Simulation summary

We ran RPBE//r2SCAN+rVV10 on the reaction AsH2C(CH3)3(g) + CH3* → AsHC(CH3)3* + CH4(g) (exchange with a surface group; the molecule's H atom bonds to the surface group's C atom, and the rest of the molecule stays on the surface) at a surface Ga atom on otherwise clean GaAs(001) c(4x4)α (H adsorbed on an adjacent As atom, dimer at the centre of its block, A = 1.28 nm²) (remark: not checked against measurements) and found that its E_a from the adsorbed state is 1.45 eV, its saddle-point energy relative to the separated reactants is 1.39 eV and its energy barrier of the reverse surface reaction, from adsorbed products is 1.15 eV.
When the reaction NH2N(CH3)2(g) → NH2* + N(CH3)2* (dissociative adsorption; NH2 goes to the N atom and N(CH3)2 to the Ga atom) at two top atoms that face each other across a trough (bare Ga and bare N) on clean GaN (101̄0) (cell cross-section 1.32 nm² parallel to the surface) is calculated with r2SCAN+rVV10 (remark: this method missed its lab check on barriers), the E_a from the adsorbed state is 2.56 eV, the saddle-point energy relative to the separated reactants is 0.24 eV and the ΔE‡_rev is 1.83 eV.
When the reaction WF4* → WF3* + F* (further dissociation; following WF6 → WF5* + F* and then WF5* → WF4* + F*; the grafted W is bonded to four W of the surface) on W(110) surface, no adsorbates or surface termination groups (cell cross-section 1.13 nm² parallel to the surface) is calculated with rev-vdW-DF2//r2SCAN+rVV10 (remark: not checked against measurements), the forward reaction barrier, E_a,fwd is 0.68 eV and the ΔE‡_rev is 0.84 eV.
When the reaction O-Cu(hfac)* + HCOOH → O-Cu(O2CH)* + Hhfac (co-reactant's ligand exchange; following O-H* + Cu(hfac)2 → O-Cu(hfac)* + Hhfac; the grafted Cu is bonded to one O of the surface) on OH-terminated α-cristobalite SiO₂(101), 4.9 single SiOH/nm² (cell cross-section 1.63 nm² parallel to the surface) is calculated with ωB97M-V//r2SCAN+rVV10 (remark: r2SCAN+rVV10 missed its lab check on barriers; a higher saddle may lie on the way; the saddle may be that of another motion), the activation barrier, largest rise from a minimum to a saddle is 1.08 eV, the saddle-point energy relative to the separated reactants is -0.12 eV, the reverse barrier (largest rise from a minimum to a saddle) is 0.12 eV and the max(E_j − E_i) over all states i and later states j of the reaction path, including the desorbed state is 2.08 eV.